AuIn in P21/m
functional: DFT-PBEsol
remark: doubtful: it relaxed to a cell whose proportions differ from the given one's by over 8%
density of states within about 0.2 eV of the Fermi level: 0.302 states/eV per atom

Zr7AlN2 in Fm-3m
functional: BEEF-vdW
density of states within about 0.2 eV of the Fermi level: 0.893 states/eV per atom
shear modulus (Hill average): 59.50 GPa
Young's modulus (Hill average): 156.1 GPa
elastic constant C11: 216.4 GPa
elastic constant C12: 99.05 GPa
elastic constant C44: 60.05 GPa

Ni₅FeCo₄ in P4/mmm, no. 123, with the lattice vectors of Mn₅FeCo₄
functional: rev-vdW-DF2+SOC
density of states within about 0.2 eV of the Fermi level: 1.747 states/eV per atom
largest spin moment on one atom: 2.728 μB
largest orbital moment on one atom, in size: 0.114 μB

Hf₆Si₂BC in C2/m, no. 12
functional: SCAN
density of states within about 0.2 eV of the Fermi level: 0.503 states/eV per atom

La₃Fe₂Ge₄ in C2/m, no. 12
functional: DFT-PBEsol
density of states within about 0.2 eV of the Fermi level: 0.855 states/eV per atom
spin polarisation near the Fermi level: -12.57 %
largest spin moment on one atom: 0.392 μB

Ti₂RuCoSb₂ in R3m, no. 160, with the lattice vectors of Ti₂FeCoSb₂
functional: DFT-PBEsol
density of states within about 0.2 eV of the Fermi level: 0.915 states/eV per atom

Y₃Ru₂Zn₄ in C2/m, no. 12, (001) in-plane biaxial strain of +2%
functional: optB88-vdW
density of states within about 0.2 eV of the Fermi level: 0.622 states/eV per atom

WCo₄Ti₅ in P4/mmm, no. 123
functional: DFT-r2SCAN
remark: doubtful: the cells may be in different spin or electronic states, so their differences needn't come from the stated change
density of states within about 0.2 eV of the Fermi level: 0.972 states/eV per atom

Mo2C in I4/mcm
functional: rev-vdW-DF2
density of states within about 0.2 eV of the Fermi level: 0.664 states/eV per atom

W₂TaSe₄Te₂ in P3m1, no. 156
functional: mBEEF
density of states within about 0.2 eV of the Fermi level: 0.520 states/eV per atom

Nb2AlC MAX phase in P63/mmc
functional: r²SCAN+rVV10
density of states within about 0.2 eV of the Fermi level: 0.365 states/eV per atom

Co₂Pt in P3̄m1, no. 164, (0001) in-plane biaxial strain of +1%
functional: DFT-r2SCAN
density of states within about 0.2 eV of the Fermi level: 0.723 states/eV per atom
mean Fermi velocity: 4.387 10⁵ m/s
spin polarisation near the Fermi level: -59.69 %
largest spin moment on one atom: 2.076 μB

Sc₅RhPd₄ in P4/mmm, no. 123, (100) in-plane biaxial strain of +2%
functional: r²SCAN-L
density of states within about 0.2 eV of the Fermi level: 0.651 states/eV per atom

A15 Mo₃Ge, 1.5 GPa
functional: DFT-PBEsol
density of states within about 0.2 eV of the Fermi level: 0.519 states/eV per atom

TiZnBi in I4/mmm
functional: vdW-DF-cx
density of states within about 0.2 eV of the Fermi level: 0.668 states/eV per atom

La3RuPb in Pm-3m
functional: SCAN
density of states within about 0.2 eV of the Fermi level: 0.532 states/eV per atom